First-principles data

crystal, system, theory, remark, segregation energy from a substitutional site in bulk Mo (negative if bound) [eV]
Mn at the Σ7 (321)[-111] symmetric tilt grain boundary in bcc Mo, "substituting for Mo 2.0 Å from the boundary plane, one solute atom per 0.93 nm²", DFT-r2SCAN, this method missed its lab check, -0.14